DFT results

layered hexagonal (held flat) GaN with B on 8.33% of the cation sites, clamped to the wurtzite phase's (0001) plane at 0% biaxial strain, one quasi-random Ga44B4N48 cell | r²SCAN+rVV10 | mean atomic charge of Ga from Bader analysis: 1.69 e | mean atomic charge of B from Bader analysis: 2.28 e | mean atomic charge of N from Bader analysis: -1.74 e
clean w-ZnO(10-10), ligand transfer O* + COCl2 → O-COCl* + Cl*, which hands Cl to a top Zn atom (originally bonded to 3 O), periodic surface cell, 1.34 nm² in area | RPBE//r²SCAN+rVV10 (remark: not checked against measurements) | energy barrier from the adsorbed state: 0.18 eV | energy of the TS referenced to the separated reactants: 0.29 eV | reverse reaction barrier: 2.26 eV | effective barrier, defined as the largest rise from any state to a later state: 0.29 eV
neutral Sr atom interacting with a neutral Mo atom in vacuum, lowest state identified, atoms colliding head-on, vs. initial relative kinetic energy | scalar-relativistic LDA (remark: not checked against measurements) | distance of closest approach at 1000 eV: 0.650 Å | distance of closest approach at 3000 eV: 0.465 Å
interstitial C near the interface of SiO2 on 4H-SiC(1-100), 5.7 Å into the amorphous SiO2 from interface 1, bonded to 1 O + 1 Si at charge +2, bonded to 1 O + 2 Si at charge -2 | HISS (remark: one site in one model; one charge is only metastable; includes a wider rearrangement of the stack; the same calculation in HSE06 missed its lab check) | thermodynamic charge-state transition energy (0/-1) measured from the valence band top of 4H-SiC: 3.96 eV
A-type La2O3, Mn at the La position (Mn(La)), overall spin moment 2 μB when the defect charge is +2, 3 μB when it is +1 | HISS (remark: one charge is never the lowest (negative U)) | offset ΔQ of the potential energy curve minima for charge states +2 and +1: 3.04 amu^½ Å | maximum atomic displacement between charge states +2 and +1: 0.26 Å
(2×2)-O/Ru(0001) (0.25 ML, hcp hollow), Ga atom (in C4H10Ga; bonded to 2 C, and to 3 Ru of the surface) of reacted GaEt3 (split into C4H10Ga (on Ru) and C2H5 (on Ru)), coverage = 0.99/nm2 | PBEsol ΔSCF on r²SCAN+rVV10 geometries (remark: not checked against measurements; other products may be lower) | core-level Ga 2p3/2 binding-energy shift (relative to Ga bonded to 3 C in gaseous GaEt3, after adding the adsorbate-free surface's work function): -1.47 eV
an adlayer of CH3C on Mo(111), 1.2 nm² cell | optB88-vdW//rev-vdW-DF2 (remark: at best metastable in rev-vdW-DF2) | E_f per adsorbate at 10.0 nm⁻² (average, referenced to CH4(g) and H2(g)): 1.70 eV | E_f per adsorbate at 10.8 nm⁻² (average, referenced to CH4(g) and H2(g)): 1.87 eV
the aqueous oxidation of the Si-H bond of SiH2(GeH3)-H (a cluster model of SiGe) by HO2⁻, 3 further explicit waters, etchant at 1 mol/L, multistep oxidation | PBE0-D3(BJ)/SMD//B3LYP-D4 (remark: this method missed its lab check) | Gibbs free energy barrier at 25 °C (largest rise from the reactants or any preceding minimum): 68.8 kJ/mol | log10 k (Eyring, per bond, k in s⁻¹, 25 °C, 1 M etchant): 0.7